First-principles data

r²SCAN run on Ti47VBeGe47 (Pm) finished: D(E_F) = 0.244 per eV per atom
r²SCAN run on RhPdCu₂ZnAl₃ (P4mm) finished: D(E_F) = 0.28 per eV per atom